Simulation summary

* amorphous indium gallium zinc oxide with an atomic ratio of In:Ga:Zn = 1:3:6, O atom (bonded to 1 In, 1 Ga and 2 Zn at 2.01 to 2.26 Å), pristine, quenched model 2: HSE06 on r2SCAN geometries (remark: such values missed their lab check; a learned potential made the glass) quadrupole coupling C_Q of ¹⁷O 2.50 MHz
* amorphous InGaZnO4, O atom (bonded to 1 In and 3 Zn; 3.28 Å from the defect) at an O vacancy (charge +2; the missing O was bonded to 1 In and 3 Zn; nearest metals Zn at 2.0 Å, Zn at 2.1 Å, In at 2.3 Å, Zn at 2.6 Å and In at 3.2 Å): HSE06 on r2SCAN geometries (remark: such values missed their lab check; a learned potential made the glass) quadrupole coupling C_Q of ¹⁷O -2.89 MHz
* amorphous indium gallium zinc oxide with an atomic ratio of In:Ga:Zn = 2:3:1, O atom (bonded to 3 In and 1 Zn; 2.80 Å from the defect) at interstitial H (charge +1; as a hydroxyl; nearest metals Ga at 2.4 Å, In at 2.4 Å, Zn at 2.5 Å, Ga at 2.6 Å and Ga at 2.9 Å): r²SCAN (remark: such values missed their lab check; a learned potential made the glass) quadrupole coupling C_Q of ¹⁷O 2.08 MHz, field-gradient asymmetry η 0.75
* amorphous In-Ga oxide (In:Ga = 1:2), O atom (bonded to 2 In and 1 Ga; 2.82 Å from the defect) at an O vacancy (charge 0; the missing O was bonded to 1 In and 2 Ga; nearest metals Ga at 1.4 Å, Ga at 2.0 Å, In at 2.1 Å, Ga at 3.4 Å and Ga at 3.4 Å): HSE06 on r2SCAN geometries (remark: such values missed their lab check; a learned potential made the glass) quadrupole coupling C_Q of ¹⁷O 4.29 MHz
* indium zinc oxide (amorphous, 2 In per 1 Zn), O atom (bonded to 2 In and 1 Zn; to 3 In and 1 Zn without the defect; 3.06 Å from the defect) at interstitial H (charge -1; as a hydroxyl; nearest metals Zn at 2.5 Å, Zn at 2.6 Å, In at 2.6 Å, In at 2.6 Å and In at 2.8 Å): r²SCAN (remark: such values missed their lab check; a learned potential made the glass; it may ionize in a larger cell; metals trap two of the electrons, and in HSE06 such forms are almost never as stable as charge +1; includes a lasting rearrangement of the glass) quadrupole coupling C_Q of ¹⁷O 2.61 MHz, field-gradient asymmetry η 0.27
* amorphous indium gallium zinc oxide with an atomic ratio of In:Ga:Zn = 2:1:3, O atom (bonded to 1 In, 1 Ga and 2 Zn at 1.89 to 2.25 Å), pristine, quenched model 1: r²SCAN (remark: such values missed their lab check; a learned potential made the glass) quadrupole coupling C_Q of ¹⁷O 3.35 MHz, field-gradient asymmetry η 0.51
* indium gallium oxide (amorphous, 3 In per 1 Ga), O atom (bonded to 3 In and 1 Ga at 1.86 to 2.30 Å), pristine, quenched model 2: r²SCAN (remark: such values missed their lab check; a learned potential made the glass) quadrupole coupling C_Q of ¹⁷O -1.91 MHz, field-gradient asymmetry η 0.88
* amorphous indium gallium zinc oxide with an atomic ratio of In:Ga:Zn = 5:1:6, O atom (bonded to 1 In and 3 Zn; 3.84 Å from the defect) at interstitial H (charge +1; as a hydroxyl; nearest metals In at 2.5 Å, In at 2.7 Å, In at 2.7 Å, Zn at 2.8 Å and Zn at 3.0 Å): LAK on r2SCAN geometries (remark: such values missed their lab check; a learned potential made the glass) quadrupole coupling C_Q of ¹⁷O -3.01 MHz
* amorphous indium gallium zinc oxide with an atomic ratio of In:Ga:Zn = 1:3:2, O atom (bonded to 2 Ga and 1 Zn at 1.82 to 2.02 Å), pristine, quenched model 5: r2SCAN with semicore states (remark: such values missed their lab check; a learned potential made the glass) quadrupole coupling C_Q of ¹⁷O 4.02 MHz
* amorphous indium gallium zinc oxide with an atomic ratio of In:Ga:Zn = 2:2:1, O atom (bonded to 1 In, 2 Ga and 1 Zn; to 2 In and 2 Ga without the defect; 3.42 Å from the defect) at interstitial H (charge +1; as a hydroxyl; nearest metals Zn at 2.4 Å, Zn at 2.6 Å, In at 2.7 Å, In at 2.7 Å and In at 2.8 Å): LAK on r2SCAN geometries (remark: such values missed their lab check; a learned potential made the glass) quadrupole coupling C_Q of ¹⁷O 4.20 MHz
* amorphous In-Ga-Zn oxide (In:Ga:Zn = 1:2:1), O atom (bonded to 1 In, 1 Ga and 1 Zn; 3.52 Å from the defect) at interstitial H (charge +1; as a hydroxyl; nearest metals In at 2.7 Å, Ga at 2.9 Å, In at 2.9 Å, Ga at 3.2 Å and Ga at 3.3 Å): r²SCAN (remark: such values missed their lab check; a learned potential made the glass; includes a lasting rearrangement of the glass) quadrupole coupling C_Q of ¹⁷O 4.92 MHz, field-gradient asymmetry η 0.06
* amorphous indium gallium zinc oxide with an atomic ratio of In:Ga:Zn = 2:1:1, O atom (bonded to 2 In, 1 Ga and 1 Zn at 1.89 to 2.35 Å), pristine, quenched model 6: r²SCAN (remark: such values missed their lab check; a learned potential made the glass) quadrupole coupling C_Q of ¹⁷O -2.89 MHz, field-gradient asymmetry η 0.56
* amorphous indium gallium zinc oxide with an atomic ratio of In:Ga:Zn = 3:1:2, O atom (bonded to 4 In at 2.10 to 2.40 Å), pristine, quenched model 7: r²SCAN (remark: such values missed their lab check; a learned potential made the glass) quadrupole coupling C_Q of ¹⁷O -1.73 MHz, field-gradient asymmetry η 0.34
* amorphous In-Ga oxide (In:Ga = 2:1), O atom (bonded to 3 In and 1 Ga; 3.59 Å from the defect) at an O vacancy (charge +2; the missing O was bonded to 1 In and 2 Ga; nearest metals Ga at 2.3 Å, Ga at 2.4 Å, In at 2.4 Å, Ga at 3.1 Å and Ga at 3.1 Å): HSE06 on r2SCAN geometries (remark: such values missed their lab check; a learned potential made the glass; the structure isn't a minimum in HSE06; includes a lasting rearrangement of the glass) quadrupole coupling C_Q of ¹⁷O 3.16 MHz
* amorphous indium gallium zinc oxide with an atomic ratio of In:Ga:Zn = 1:1:4, O atom (bonded to 1 Ga and 3 Zn; 3.28 Å from the defect) at an O vacancy (charge 0; the missing O was bonded to 1 In and 3 Zn; nearest metals Zn at 1.5 Å, Zn at 1.7 Å, Zn at 1.8 Å, In at 2.3 Å and Zn at 3.3 Å): r²SCAN (remark: such values missed their lab check; a learned potential made the glass) quadrupole coupling C_Q of ¹⁷O -2.92 MHz, field-gradient asymmetry η 0.84
* indium zinc oxide (amorphous, 1 In per 3 Zn), O atom (bonded to 2 In and 2 Zn; 3.56 Å from the defect) at an O vacancy (charge 0; the missing O was bonded to 1 In and 3 Zn; nearest metals Zn at 1.7 Å, Zn at 1.8 Å, In at 2.0 Å, Zn at 2.4 Å and In at 3.3 Å): r²SCAN (remark: such values missed their lab check; a learned potential made the glass) quadrupole coupling C_Q of ¹⁷O -1.11 MHz, field-gradient asymmetry η 0.78
* gallium zinc oxide (amorphous, 1 Ga per 1 Zn), O atom (bonded to 3 Ga and 1 Zn at 1.87 to 2.27 Å), pristine, quenched model 1: r²SCAN (remark: such values missed their lab check; a learned potential made the glass) quadrupole coupling C_Q of ¹⁷O -1.56 MHz, field-gradient asymmetry η 0.53
* indium gallium oxide (amorphous, 1 In per 1 Ga), O atom (bonded to 2 In and 1 Ga; 3.03 Å from the defect) at interstitial H (charge -1; as H on metal; nearest metals Ga at 1.7 Å, In at 2.0 Å, Ga at 2.7 Å, In at 3.3 Å and In at 3.3 Å): r²SCAN (remark: such values missed their lab check; a learned potential made the glass; usually not the lowest form at this charge) quadrupole coupling C_Q of ¹⁷O 5.57 MHz, field-gradient asymmetry η 0.31
* amorphous indium gallium zinc oxide with an atomic ratio of In:Ga:Zn = 1:1:2, O atom (bonded to 1 In and 3 Zn; 2.40 Å from the defect) at interstitial H (charge -1; as a hydroxyl; nearest metals Zn at 2.3 Å, Zn at 2.5 Å, Zn at 2.6 Å, In at 2.9 Å and Zn at 2.9 Å): HSE06 on r2SCAN geometries (remark: such values missed their lab check; a learned potential made the glass; it may ionize in a larger cell; metals trap two of the electrons, and in HSE06 such forms are almost never as stable as charge +1; includes a lasting rearrangement of the glass) quadrupole coupling C_Q of ¹⁷O 1.55 MHz
* amorphous In-Ga-Zn oxide (In:Ga:Zn = 1:4:1), O atom (bonded to 2 Ga and 1 Zn at 1.84 to 1.96 Å), defect-free, quenched sample 1: r²SCAN (remark: such values missed their lab check; a learned potential made the glass) quadrupole coupling C_Q of ¹⁷O 6.57 MHz, field-gradient asymmetry η 0.60
* amorphous Ga2O3, O atom (bonded to 4 Ga; 3.90 Å from the defect) at interstitial H (charge -1; as H on metal; nearest metals Ga at 1.5 Å, Ga at 2.9 Å, Ga at 2.9 Å, Ga at 3.0 Å and Ga at 3.0 Å): LAK on r2SCAN geometries (remark: such values missed their lab check; a learned potential made the glass; usually not the lowest form at this charge; includes a lasting rearrangement of the glass) quadrupole coupling C_Q of ¹⁷O -2.42 MHz
* gallium zinc oxide (amorphous, 1 Ga per 2 Zn), O atom (bonded to 3 Zn; 2.81 Å from the defect) at an O vacancy holding one H (charge -1; as H on metal; the missing O was bonded to 1 Ga and 3 Zn; nearest metals Zn at 1.5 Å, Zn at 1.6 Å, Zn at 1.8 Å, Zn at 2.0 Å and Zn at 3.3 Å): r²SCAN (remark: such values missed their lab check; a learned potential made the glass; metals trap two of the electrons, and in HSE06 such forms are almost never as stable as charge +1) quadrupole coupling C_Q of ¹⁷O 4.29 MHz, field-gradient asymmetry η 0.62
* amorphous In2O3, O atom (bonded to 3 In; to 4 In without the defect; 2.90 Å from the defect) at interstitial H (charge -1; as a hydroxyl; nearest metals In at 2.4 Å, In at 2.5 Å, In at 2.6 Å, In at 2.8 Å and In at 3.1 Å): r²SCAN (remark: such values missed their lab check; a learned potential made the glass; the structure isn't a minimum in HSE06; metals trap two of the electrons, and in HSE06 such forms are almost never as stable as charge +1; includes a lasting rearrangement of the glass) quadrupole coupling C_Q of ¹⁷O 4.86 MHz, field-gradient asymmetry η 0.15